Computed values

NbReS4 (P-6m2) by rev-vdW-DF2 → V/N 18 A^3/atom
CaAlGaSe4 (I-4) by PET-MAD-S 1.6 (machine-learned potential) → Voigt–Reuss–Hill shear modulus 12.30 GPa, VRH-averaged elastic modulus E 32.17 GPa, elastic tensor component C11 69.76 GPa, elastic tensor component C12 21.29 GPa, elastic tensor component C13 22.87 GPa, elastic tensor component C33 22.85 GPa
Pt2NiCu3 (P-3m1), +2% biaxial strain in the (0001) plane, other dimensions held by DFT (PBE) → net magnetic moment μ 0.2 μ_B/atom
ordered AlAs0.5Sb0.5 (R3m) by DFT-LDA → hole eff. mass (directional harmonic avg.) 0.206 m_e, Voigt–Reuss–Hill shear modulus 36.47 GPa, VRH-averaged elastic modulus E 91.79 GPa, elastic tensor component C11 117.4 GPa, elastic tensor component C12 38.33 GPa